Computed values

| compound | system | method | remark | result |
|---|---|---|---|---|
| AsH<sub>3</sub> on amorphous HfO<sub>2</sub> with 6.7 OH/nm² | adsorbed without dissociation, 0.84/nm² | HSE06-D3//r2SCAN+rVV10 | not checked against measurements; one small patch, and a learned potential made the glass | E<sub>slab</sub>+ads − E<sub>slab</sub> − E<sub>ads</sub>,free -0.68 eV |
| Si(nPr)Cl3 adsorbed on amorphous Al2O3 with 7.2 OH per nm² | adsorbed without dissociation, 0.90/nm² | HSE06-D3//r2SCAN+rVV10 | not checked against measurements; one small patch, and a learned potential made the glass; the surface is metastable, as it has a lower form; at best metastable, as a reacted form is lower in r2SCAN+rVV10; a bond of the surface opens | E<sub>slab</sub>+ads − E<sub>slab</sub> − E<sub>ads</sub>,free -1.09 eV |
| EtSH adsorbed on bare cubic TaN(100), distorted | adsorbed without dissociation, 0.65/nm² | r2SCAN+rVV10 | this method missed its lab check; the thin slab distorts; the surface is metastable, as it has a lower form | E<sub>slab</sub>+ads − E<sub>slab</sub> − E<sub>ads</sub>,free -1.16 eV |
| cyclo[C(CCH<sub>2</sub>)CHCHCHCH] adsorbate on the Ru/Si-terminated (110) facet of RuSi (CsCl type) | - | rev-vdW-DF2 | this method missed its lab check | chemisorption or physisorption energy (negative if bound) -2.60 eV; reaction energy of formation from gaseous CH<sub>4</sub> and gaseous H<sub>2</sub> 7.58 eV |
| Rh(CH2CHCH2)3 adsorbed on Rh(111) precovered with 5.1 O per nm² | 1.57 nm² cell | rev-vdW-DF2 | this method missed its lab check on clean surfaces | chemisorption or physisorption energy (negative if bound) -1.30 eV |
| SiHCl3 adsorbed on bare Si(100), with buckled dimers (p(2×2)) | coverage 0.85 per nm², intact | ωB97M-V//r2SCAN+rVV10 | the same calculation in r2SCAN+rVV10 missed its lab check; at best metastable, as a reacted form is lower in r2SCAN+rVV10 | E<sub>slab</sub>+ads − E<sub>slab</sub> − E<sub>ads</sub>,free -0.56 eV |
| HCOOH adsorbed on Ir(111) precovered with 11.6 F per nm² | 1.03 nm² cell | RPBE//rev-vdW-DF2 | the same calculation in rev-vdW-DF2 missed its lab check on clean surfaces | chemisorption or physisorption energy (negative if bound) -0.80 eV; ΔΔE_ads vs. clean surface (positive = weaker binding) -0.75 eV |
| GaEt3 adsorbed on hydroxylated anatase TiO2(001), with 4.7 terminal OH per nm² | coverage 0.78 per nm², intact | r2SCAN+rVV10 | not checked against measurements; the real surface's reconstruction is left out | E<sub>slab</sub>+ads − E<sub>slab</sub> − E<sub>ads</sub>,free -1.04 eV |
| atomic Cl adsorbed on Al-terminated θ-CuAl2(001) precovered with 3.4 CH3CH(CH2)CH3 per nm² | supercell area of 1.46 nm² | optB88-vdW//rev-vdW-DF2 | the same calculation in rev-vdW-DF2 missed its lab check on clean surfaces; the surface itself rearranges | chemisorption or physisorption energy (negative if bound) -3.94 eV; ΔΔE_ads vs. clean surface (positive = weaker binding) -0.01 eV |
| MeOH adsorbed on amorphous SiO2 with 4.1 OH per nm² | adsorbed without dissociation, 0.69/nm² | RPA@PBEsol//r2SCAN+rVV10 | the same calculation in CCSD(T)-corrected RPA+rSE missed its lab check; one small patch, and a learned potential made the glass; the surface is metastable, as it has a lower form | E<sub>slab</sub>+ads − E<sub>slab</sub> − E<sub>ads</sub>,free -0.73 eV |
| CH<sub>2</sub>CHCHO on Ni(111) | - | rev-vdW-DF2 | this method missed its lab check | chemisorption or physisorption energy (negative if bound) -1.84 eV; formation energy referenced to gas-phase CH<sub>4</sub>, H<sub>2</sub>O and H<sub>2</sub> 2.75 eV |
| C2H6 adsorbed on TiN(111), with a full layer of NH in the places of the next N | coverage 1.08 per nm², intact | rev-vdW-DF2 | not checked against measurements; an idealized termination | E<sub>slab</sub>+ads − E<sub>slab</sub> − E<sub>ads</sub>,free -0.20 eV |
| H-precovered Ru(0001) slab (7.5 H atoms/nm²) with adsorbed Ru(acac)3 | 1.59 nm² cell, acac: acetylacetonate | rev-vdW-DF2 | this method missed its lab check on clean surfaces | chemisorption or physisorption energy (negative if bound) -2.79 eV; ΔΔE_ads vs. clean surface (positive = weaker binding) 0.37 eV |
| C-precovered Mo(110) (8.9 C per nm²) with adsorbed MoO<sub>2</sub>I | supercell area of 1.12 nm² | RPBE//rev-vdW-DF2 | the same calculation in rev-vdW-DF2 missed its lab check on clean surfaces; the surface itself rearranges; the layer rearranges into a higher form than its reference, and a lower one may exist; the layer has a lower arrangement that the search missed; may include a further rebuilding of the surface | chemisorption or physisorption energy (negative if bound) -4.55 eV |
| Si<sub>2</sub>Cl<sub>6</sub> on free-standing monolayer MoS<sub>2</sub> with 1/16 of the top-layer S atoms removed | adsorbed without dissociation, 0.72/nm² | rev-vdW-DF2//r2SCAN+rVV10 | not checked against measurements | E<sub>slab</sub>+ads − E<sub>slab</sub> − E<sub>ads</sub>,free -0.52 eV |
| AlMe2Cl adsorbed on a free monolayer of WSe2 | adsorbed without dissociation, 0.66/nm² | HSE06-D3//r2SCAN+rVV10 | not checked against measurements; counts from the monomer, though the vapour can be largely dimers | E<sub>slab</sub>+ads − E<sub>slab</sub> − E<sub>ads</sub>,free -0.90 eV |